Simulation summary

[TASK] zinc-blende ZnS, chromium-on-zinc substitution, on 1 of 16 sublattice sites: net spin magnetization integrated over the cell = 4.003 μ_B, largest atomic spin magnetic moment = 3.854 μ_B
[PBEsol] Au5Zn4Al(110) surface in P4/mmm, tetragonal, 4.5 Å slab: theoretical band-gap energy = 0.00 eV